Calculated properties

| crystal | space group | case | functional | DOS near EF (about ±0.4 eV) [states/eV per atom] |
|---|---|---|---|---|
| Nb₁₄RuPt | Cmmm | neutral Nb-site vacancy (site 4 of 6), 32-atom cell | DFT-PBEsol | 1.007 |